Calculated properties

The (101̄0) facet of hexagonal aluminium selenite (P6₃/m) (terminated by O over Se and 2 O, from the bulk band edges) was studied in r2SCAN, where its CBM depth below vacuum equals 3.0 eV.

Within r2SCAN with HSE06 band edges, a missing nitrogen atom (VN) in orthorhombic Sr₂TaN₃ (Cmc2₁) (site multiplicity 8, Wyckoff letter b, coordinates 0.14, 0.2, 0.53) (remark: further charges may be stable) is found to have a transition level ε(+2/+1) measured from the VBM of 0.52 eV and a transition level ε(+2/+1) measured down from the CBM of 2.77 eV.

Within r2SCAN+rVV10 with HSE06 band edges, a hydrogen interstitial defect (Hᵢ) in rhombohedral indium(II) sulfide (R3m) is found to have a spectral width of the emission at T = 300 K (e⁻ capture, initial q = 0) of 0.31 eV.

Within r2SCAN with HSE06 band edges, terbium incorporated on the lanthanum sublattice (TbLa) in cubic La₃Cu₃Sb₄ (I4̄3d) (growth conditions giving the lowest defect formation energy) is found to have a defect formation energy at mid-gap of 0.18 eV.

The (010) facet of triclinic Cu₉O₂(PO₄)₄(OH)₂ (P1̄) (terminated by O over CuO) was studied in r2SCAN, where its calculated band gap at the surface equals 1.17 eV.

The (001) facet of tetragonal strontium hexafluoroaurate(V) (P4̄m2) (terminated by F over AuF₄) was studied in r2SCAN+rVV10, where its surface relaxation Δz of the outer F atoms (relative to the slab center, outward positive) equals 0.00 Å.

The (0001) surface of Zr2Fe3Si (P63/mmc) (ending in half a plane of Si over Zr) was studied in r2SCAN, where its γ_surf equals 2.5 J m⁻².

Within r2SCAN with HSE06 band edges, Ga vacancy in RuGa2 (Fddd) is found to have a transition level ε(0/−1) measured from the VBM of 0.00 eV, a transition level ε(0/−1) measured down from the CBM of 0.58 eV, a transition level ε(−1/−2) measured from the VBM of 0.00 eV, a transition level ε(−1/−2) measured down from the CBM of 0.58 eV, a transition level ε(−2/−3) measured from the VBM of 0.01 eV and a transition level ε(−2/−3) measured down from the CBM of 0.58 eV.